{"compound": "Ir(CH₂CHCH₂)₃* → Ir(CH₂CHCH₂)₂(CH₂CCH₂)* + H* on Ir(111) precovered with 7.4 O/nm²", "system": "simulation cell of 1.61 nm² in the surface plane", "method": "harmonic transition-state theory on RPBE//rev-vdW-DF2", "remark": "the barrier may be far too high, as the path may not begin at the reactant's lowest pose; may be too fast, as any rise to the separated fragments isn't counted; the reactant is unbound in this method, so this means little", "log10(k_f/s⁻¹) at 200 °C": 4.4, "log10(k_f/s⁻¹) at 300 °C": 6.0, "log10(k_f/s⁻¹) at 400 °C": 7.1}
{"compound": "reaction Mo(CH3C(CH2)(CH3)N)((CH3)3CN)* → Mo((CH3)3CN)* + CH3C(CH2)(CH3)N* on Si-terminated Mo5Si3(110)", "method": "harmonic transition-state theory on rev-vdW-DF2", "remark": "this method missed its lab check on barriers", "log10(k_f/s⁻¹) at 200 °C": 1.1, "log10(k_f/s⁻¹) at 300 °C": 3.2, "log10(k_f/s⁻¹) at 400 °C": 4.7, "log10 of the reverse rate constant in s⁻¹ at 300 °C, per site at unit coverages": 6.8}
{"compound": "decomposition of Al(CH₃O)I* to AlI* + CH₃O* on D0₂₃-structured (I4/mmm) ZrAl₃(110) with Al termination", "method": "harmonic transition-state theory on rev-vdW-DF2", "remark": "this method missed its lab check on barriers", "log10(k_f/s⁻¹) at 200 °C": 5.0, "log10(k_f/s⁻¹) at 300 °C": 6.2, "log10(k_f/s⁻¹) at 400 °C": 7.1, "log10 of the reverse rate constant in s⁻¹ at 300 °C, per site at unit coverages": 8.8}
{"compound": "reaction Al(acac)I2* → Al(acac)I* + I* on Al/Cu-terminated η2-CuAl(001) (axes b < c < a)", "system": "acac: acetylacetonate", "method": "harmonic transition-state theory on optB88-vdW//rev-vdW-DF2", "remark": "the same calculation in rev-vdW-DF2 missed its lab check on barriers", "log10(k_f/s⁻¹) at 200 °C": 11.7, "log10(k_f/s⁻¹) at 300 °C": 11.8, "log10(k_f/s⁻¹) at 400 °C": 11.9, "log10 of the reverse rate constant in s⁻¹ at 300 °C, per site at unit coverages": 5.8, "log10 of the reactive sticking coefficient at 300 °C": 0.0}
{"compound": "the reaction (Cp)* → CHCHCHCHCH* on Co/Si-terminated CoSi2(110)", "method": "harmonic transition-state theory on r2SCAN+rVV10//rev-vdW-DF2", "remark": "the same calculation in rev-vdW-DF2 missed its lab check on barriers", "log10(k_f/s⁻¹) at 200 °C": 6.9, "log10(k_f/s⁻¹) at 300 °C": 8.2, "log10(k_f/s⁻¹) at 400 °C": 9.0, "log₁₀ of the backward rate constant k_b (s⁻¹) at 300 °C": 6.1}
{"compound": "reaction Ti(N(CH3)2)3(Cp)* → Ti(CH3NCH2)(N(CH3)2)2(Cp)* + H* on Si-terminated TiSi(210) (axes b < c < a)", "method": "harmonic transition-state theory on RPBE//rev-vdW-DF2", "remark": "the barrier may be too low, as DFT didn't follow the whole path; the reactant is unbound in this method, so this means little", "log10(k_f/s⁻¹) at 200 °C": -0.4, "log10(k_f/s⁻¹) at 300 °C": 1.6, "log10(k_f/s⁻¹) at 400 °C": 3.0}
{"compound": "N₂H₄* dissociation to 2 NH₂* on Mo(110) pre-covered with 5.3 Cl atoms/nm²", "system": "simulation cell of 1.12 nm² in the surface plane", "method": "harmonic transition-state theory on RPBE//rev-vdW-DF2", "remark": "the layer rearranges into a higher form than its reference, and a lower one may exist", "log10(k_f/s⁻¹) at 200 °C": 10.9, "log10(k_f/s⁻¹) at 300 °C": 11.3, "log10(k_f/s⁻¹) at 400 °C": 11.6, "log10 of the reverse rate constant in s⁻¹ at 300 °C, per site at unit coverages": -7.9}
{"compound": "surface reaction Rh(CH₃C(O)CHC(CH₂)O)(CO)₂* = Rh(CO)₂* + CH₃C(O)CHC(CH₂)O* at Rh(100)", "method": "harmonic transition-state theory on RPBE//rev-vdW-DF2", "log10(k_f/s⁻¹) at 200 °C": 9.3, "log10(k_f/s⁻¹) at 300 °C": 10.0, "log10(k_f/s⁻¹) at 400 °C": 10.5, "log10 of the reverse rate constant in s⁻¹ at 300 °C, per site at unit coverages": 8.6}
{"compound": "elementary step CHOH* → CH* + OH* over Si/Ti-terminated C54-TiSi₂(131) with lattice axes ordered a < b < c", "method": "harmonic transition-state theory on rev-vdW-DF2", "remark": "this method missed its lab check on barriers", "log10(k_f/s⁻¹) at 200 °C": 11.3, "log10(k_f/s⁻¹) at 300 °C": 11.6, "log10(k_f/s⁻¹) at 400 °C": 11.9, "log10 of the reverse rate constant in s⁻¹ at 300 °C, per site at unit coverages": -4.8}
{"compound": "surface reaction SiH₃N(CH₃)₂* → SiH₂N(CH₃)₂* + H* on silicon-terminated Mo₃Si(110) precovered with 3.0 CO/nm²", "system": "simulation cell of 1.35 nm² in the surface plane", "method": "harmonic transition-state theory on rev-vdW-DF2", "remark": "this method missed its lab check on clean surfaces' barriers; may be too fast, as any rise to the separated fragments isn't counted", "log10(k_f/s⁻¹) at 200 °C": 12.4, "log10(k_f/s⁻¹) at 300 °C": 12.6, "log10(k_f/s⁻¹) at 400 °C": 12.7, "decadic logarithm of the reactive sticking coefficient at 300 °C in the absence of blocking by the layer": 0.0}
{"compound": "SiHCl₃* → SiCl₃* + H* on Si-terminated TaSi₂(101̄2) with 11.8 Si/nm² preadsorbed", "system": "simulation cell of 1.53 nm² in the surface plane", "method": "harmonic transition-state theory on r2SCAN+rVV10//rev-vdW-DF2", "remark": "the same calculation in rev-vdW-DF2 missed its lab check on clean surfaces' barriers; may be too fast, as any rise to the separated fragments isn't counted", "log10(k_f/s⁻¹) at 200 °C": 4.6, "log10(k_f/s⁻¹) at 300 °C": 5.8, "log10(k_f/s⁻¹) at 400 °C": 6.7, "log10 of the reactive sticking coefficient at 300 °C": -6.1}
{"compound": "formation of Al(CH₃CH(CH₂)CH₃)2* and Me-amd* from Al(CH₃CH(CH₂)CH₃)2(Me-amd)* on a RuAl(110) slab terminated by aluminum and ruthenium", "system": "Me-amd: N,N'-dimethylacetamidinate", "method": "harmonic transition-state theory on rev-vdW-DF2", "remark": "this method missed its lab check on barriers", "log10(k_f/s⁻¹) at 200 °C": 8.8, "log10(k_f/s⁻¹) at 300 °C": 9.7, "log10(k_f/s⁻¹) at 400 °C": 10.4, "log10 of the reverse rate constant in s⁻¹ at 300 °C, per site at unit coverages": 7.7, "log10 of the reactive sticking coefficient at 300 °C": 0.0}